With optB88-vdW//rev-vdW-DF2, we obtain for the reaction hfac* + HI* → Hhfac* + I* on Rh(111) (Hhfac: hexafluoroacetylacetone (enol), hfac: hexafluoroacetylacetonate) (remark: the same calculation in rev-vdW-DF2 missed its lab check; a lower minimum lies just before the saddle; the top lies below the separated reactants or products) an activation barrier from the separately adsorbed reactants of -0.10 eV.
Calculations on the reaction Al(CH3)2* + CuCl* → Al(CH3)2Cl* + Cu* on Cu(111) with r2SCAN+rVV10//rev-vdW-DF2 (remark: the same calculation in rev-vdW-DF2 missed its lab check; the path may rise further; a lower minimum lies just before the saddle; only an estimate, as no saddle converged; the top lies below the separated reactants or products) yield an activation barrier from the separately adsorbed reactants of -0.03 eV.
With rev-vdW-DF2, we obtain for the ALD surface step NH3* + Br* → NH2* + HBr* on Mo(110) with 6.2 nm⁻² of preadsorbed Br (1.12 nm² of surface per periodic cell) (remark: this method missed its lab check on clean surfaces' barriers; the barrier may be too high, as the path starts above the reactants' lowest state) an activation barrier from the separately adsorbed reactants of 2.19 eV and a reverse activation barrier from the separately adsorbed products of 0.58 eV.
With r2SCAN+rVV10//rev-vdW-DF2, we obtain for the elementary step CH3C(CH2)CHC(CH2)CH2* + O* → CH3C(CH)CHC(CH2)CH2* + OH* on Ru(10-15) (remark: the same calculation in rev-vdW-DF2 missed its lab check) an activation barrier from the separately adsorbed reactants of 2.25 eV.
With RPBE//rev-vdW-DF2, we obtain for the reaction Al(N(CH3)2)3* + RhCl3* → Al(N(CH3)2)3Cl* + RhCl2* on Al/Rh-terminated RhAl(110) (remark: only an estimate, as no saddle converged) an activation barrier from the separately adsorbed reactants of 0.58 eV.
Calculations on the reaction Ti(CH3CH(CH3)O)4(NH2)* + H* → Ti(CH3CH(CH3)O)3(NH2)* + CH3CH(CH3)OH* on N/Ti-terminated TiN(100) with RPBE//rev-vdW-DF2 (remark: the saddle is only one stage's, and another may be higher; the barrier may be too low, as DFT didn't follow the whole path; DFT didn't follow the whole path) yield an activation barrier from the separately adsorbed reactants of 1.03 eV.
With RPBE//rev-vdW-DF2, we obtain for the elementary step CH2CN* + O* → CHCN* + OH* on W(110) an activation barrier from the separately adsorbed reactants of 1.76 eV.
With rev-vdW-DF2, we obtain for the surface reaction RuF5* + AlCl2* ⟶ RuF4* + AlCl2F* on the Al-terminated RuAl(100) slab (remark: this method missed its lab check) an activation barrier from the separately adsorbed reactants of 0.63 eV.
With rev-vdW-DF2, we obtain for the reaction Al(N(CH3)2)* + H* → Al* + HN(CH3)2* on Al-terminated Al3Ti(110) (remark: this method missed its lab check; the saddle is only one stage's, and another may be higher; a lower minimum lies just before the saddle; DFT didn't follow the whole path) an activation barrier from the separately adsorbed reactants of 1.26 eV.
Calculations on the reaction Hf(N(CH3)2)N* + H* → HfN* + HN(CH3)2* on Hf/N-terminated HfN(100) with r2SCAN+rVV10//rev-vdW-DF2 (remark: the same calculation in rev-vdW-DF2 missed its lab check; the program warned about an electronic state; the saddle is only one stage's, and another may be higher; DFT didn't follow the whole path) yield an activation barrier from the separately adsorbed reactants of 2.07 eV.
Calculations on the conversion of adsorbed Sc(CH3)I2 and adsorbed hydrogen into adsorbed ScI2 and adsorbed CH4 on Al/Sc-terminated Al3Sc(111) with RPBE//rev-vdW-DF2 (remark: the saddle is only one stage's, and another may be higher; DFT didn't follow the whole path) yield an activation barrier from the separately adsorbed reactants of 0.77 eV.
Calculations on the reaction Ir(CH2CHCHCH2)(Cp)* + O* → Ir(cyclo[CCHCHCHCH])(CH2CHCHCH2)* + OH* on Ir(211) with RPBE//rev-vdW-DF2 (remark: the barrier may be far too high, as the path may not begin at the reactant's lowest pose) yield an activation barrier from the separately adsorbed reactants of 1.07 eV.
Calculations on the reaction Al(CH3CH(CH2)CH3)3* + Ti(N(CH3)2)2Cl2* → Al(CH3CH(CH2)CH3)3Cl* + Ti(N(CH3)2)2Cl* on Al-terminated γ-TiAl(110) with r2SCAN+rVV10//rev-vdW-DF2 (remark: the same calculation in rev-vdW-DF2 missed its lab check; the slab's lower magnetic state isn't used) yield an activation barrier from the separately adsorbed reactants of 0.77 eV.
Calculations on the reaction MoOCl4* + Si* → MoOCl3* + SiCl* on Mo/Si-terminated tetragonal MoSi2(110) with r2SCAN+rVV10//rev-vdW-DF2 (remark: the same calculation in rev-vdW-DF2 missed its lab check; the barrier may be too low, as DFT didn't follow the whole path) yield an activation barrier from the separately adsorbed reactants of 0.88 eV.
With r2SCAN+rVV10//rev-vdW-DF2, we obtain for the elementary step CH3CH* + O* → CH2CH* + OH* on Pt(111) (remark: the same calculation in rev-vdW-DF2 missed its lab check) an activation barrier from the separately adsorbed reactants of 1.16 eV.
Calculations on the elementary step Co(CH3)Cl* + H* → CoCl* + CH4* on Co(0001) with optB88-vdW//rev-vdW-DF2 (remark: the same calculation in rev-vdW-DF2 missed its lab check; the saddle is only one stage's, and another may be higher; DFT didn't follow the whole path) yield an activation barrier from the separately adsorbed reactants of 0.79 eV.
Calculations on the reaction H2* + Cl* → HCl* + H* on Mo/N-terminated β-Mo2N(001) with rev-vdW-DF2 (remark: this method missed its lab check) yield an activation barrier from the separately adsorbed reactants of 1.65 eV.
Calculations on the reaction Ni(tmeda)(CH3)Cl* + H* → Ni(tmeda)Cl* + CH4* on Al/Ni-terminated NiAl(110) (tmeda: tetramethylethylenediamine) with rev-vdW-DF2 (remark: this method missed its lab check; a bond is so stretched that an adsorbate may be little more than its pieces; a lower minimum lies just before the saddle; the top lies below the separated reactants or products) yield an activation barrier from the separately adsorbed reactants of -0.11 eV.